In3Pt2RhY3 [P-62m] by r2SCAN => L* 73, a* 2, b* (CIELAB color) -6, CIELAB chroma C* 6
AlCu6Si [P4/mmm] by r2SCAN => L* 82, a* 8, b* (CIELAB color) 8, CIELAB chroma C* 11